Calculated properties

At the HISS + transition-state theory with r²SCAN prefactors level, O-site vacancy in 1:1 Ga:Zn amorphous oxide (cation atomic ratio) (structure 4, 162 atoms per cell) (remark: a learned potential made the glass; not checked against measurements; corrected for the glass's own relaxation) shows a log₁₀(D₀ / cm² s⁻¹) for charge state +2, 100–400 °C of -0.8.